With r2SCAN on HSE06 geometries, we obtain for Sb on the Ge site adjacent to a missing Ge atom (Sb_Ge–V_Ge) in rutile germanium(IV) oxide (charge -2, spin 1/2, about C1 symmetry, nucleus: Ge with 6 O at 1.85 to 1.91 Å, 1.91 Å from the atom with the most spin) a nuclear quadrupole coupling constant CQ of ⁷³Ge of 12.3 MHz and a ∫(ρ↑ − ρ↓) dV over the atom's Voronoi cell of -0.009 electrons.
Calculations on Ge on Al's site next to Li on Al's site in wurtzite AlN (P63mc) (charge 0, spin 1/2, about Cs symmetry, nucleus: Ge with 4 N at 1.82 to 1.89 Å, part of the defect, 4.93 Å from the atom with the most spin) with r2SCAN on HSE06 geometries yield a nuclear quadrupole coupling constant CQ of ⁷³Ge of 21.0 MHz and a ∫(ρ↑ − ρ↓) dV over the atom's Voronoi cell of 0.001 electrons.
With r2SCAN on HSE06 geometries, we obtain for Ge on La's site next to Ge on La's site in hexagonal La2O3 (P-3m1) (charge +1, spin 1/2, about C1 symmetry, nucleus: Ge with 3 O at 1.80 to 1.87 Å, part of the defect and with the most spin) (remark: this charge is never the stable one) a nuclear quadrupole coupling constant CQ of ⁷³Ge of -26.4 MHz and a ∫(ρ↑ − ρ↓) dV over the atom's Voronoi cell of 0.478 electrons.